Calculated properties

Compound  Symmetry  Case  Functional  a-axis length [Å]  Cell length c [Å]  Mean distance between the dopant and its 4 nearest neighbours [Å]  Change in cell volume per atom [%]
tetragonal Au2In3Sb  P-4m2  lead-for-indium substitution (site 3 of 3), Pb doping level: 16.7%  r2SCAN  4.734  6.724  2.965  2.610